We ran PBEsol + Boltzmann transport on ZrSi2-type hafnium disilicide (remark: the same calculation in r2SCAN missed its lab check) and found that its phonon-limited resistivity at 373 K (along a) is 17.6 μΩ cm, its phonon-limited resistivity at 373 K (along b) is 44.1 μΩ cm, its phonon-limited resistivity at 373 K (along c) is 14.9 μΩ cm and its phonon-limited resistivity at 373 K (averaged over directions) is 20.4 μΩ cm.
We ran PBEsol + Boltzmann transport on θ-tantalum nitride (remark: the same calculation in r2SCAN missed its lab check) and found that its phonon-limited resistivity at 373 K (along a) is 32.3 μΩ cm, its phonon-limited resistivity at 373 K (along c) is 48.2 μΩ cm and its phonon-limited resistivity at 373 K (averaged over directions) is 36.3 μΩ cm.